First-principles data

We ran B2GP-PLYP-D3(BJ)//ωB97X-D3(BJ) on gaseous LaCl2(NiPr2) (name: dichloro(diisopropylamido)lanthanum) (remark: not checked against measurements) and found that its vertical ionization energy is 7.90 eV, its adiabatic ionization energy is 7.31 eV, its vertical electron affinity is 0.48 eV, its adiabatic electron affinity is 0.88 eV and its anion vertical detachment energy is 1.09 eV.
We ran ωB97M-V//ωB97X-D3(BJ) on gaseous SbCl3(thf) (name: trichloro(tetrahydrofuran)antimony) (remark: not checked against measurements) and found that its vertical ionization energy is 9.86 eV, its adiabatic ionization energy is 9.09 eV, its vertical electron affinity is 0.12 eV, its adiabatic electron affinity (the anion is in loosely held pieces) is 1.72 eV and its anion vertical detachment energy (the anion is in loosely held pieces) is 3.81 eV.
We ran CCSD(T)//ωB97X-D3(BJ) on gaseous AcOnBu (name: butyl acetate) and found that its vertical ionization energy is 10.38 eV.
We ran ωB97M-V//ωB97X-D3(BJ) on gaseous Pt(OH)(dmap) (name: (1-dimethylamino-2-propoxo)(hydroxo)platinum) (remark: not checked against measurements) and found that its vertical ionization energy is 7.81 eV, its adiabatic ionization energy is 7.23 eV, its vertical electron affinity is 0.19 eV and its adiabatic electron affinity is 1.11 eV.
When gaseous NbCl5(OMe2) (name: pentachloro(dimethyl ether)niobium) is calculated with PBE0-D3(BJ)//ωB97X-D3(BJ) (remark: not checked against measurements), the vertical ionization energy is 10.08 eV, the adiabatic ionization energy is 9.39 eV, the vertical electron affinity is 2.50 eV, the adiabatic electron affinity is 2.88 eV and the anion vertical detachment energy is 3.11 eV.
When gaseous SiBr(OMe)3 (name: bromotrimethoxysilane) is calculated with CCSD(T)//ωB97X-D3(BJ) (remark: not checked against measurements), the vertical ionization energy is 10.65 eV and the adiabatic ionization energy is 9.96 eV.
We ran PBE0-D3(BJ)//ωB97X-D3(BJ) on gaseous Hf(OMe)4(thf) (name: tetramethoxo(tetrahydrofuran)hafnium) (remark: not checked against measurements) and found that its vertical ionization energy is 8.62 eV and its adiabatic ionization energy is 7.81 eV.
When gaseous Se(NEt2)(OH) (name: (diethylamido)(hydroxo)selenium) is calculated with PBE0-D3(BJ)//ωB97X-D3(BJ) (remark: not checked against measurements), the vertical ionization energy is 8.31 eV, the adiabatic electron affinity is 0.34 eV and the anion vertical detachment energy is 2.00 eV.